Simulation summary

DD-PBE0 on HSE06 geometries predicts that Pd on C's site in C (space group Fd-3m) (charge -2, spin 1, about C3v symmetry, nucleus: C with 4 C at 1.52 to 1.55 Å, 3.93 Å from the atom with the most spin, mean of 6 alike) has an A_iso(¹³C) of 20.4 MHz, a dipolar ¹³C hyperfine coupling constant T (A∥ = a_iso + 2T) of 1.52 MHz and an atomic spin population (Voronoi partitioning) of 0.027 electrons. r2SCAN on HSE06 geometries gives the Sc-C pair (Sc_Si–C_i) in 4H-SiC (4H polytype, charge -2, spin 1/2, on the quasi-cubic site of Si, about Cs symmetry, nucleus: C with 1 C at 1.39 Å, 2 Si at 1.73 to 1.86 Å and 1 Sc at 2.11 Å, part of the defect and with the most spin, mean of 2 alike) (remark: in a test radical the isotropic part was over 25% off the all-electron value) an A_iso(¹³C) of 26.7 MHz and a dipolar ¹³C hyperfine coupling constant T (A∥ = a_iso + 2T) of 25.0 MHz.